Computed values

DFT (r2SCAN) predicts that ThGeSe (I4/mmm) has a lattice constant a of 4.063 Å and a lattice constant c of 17.62 Å.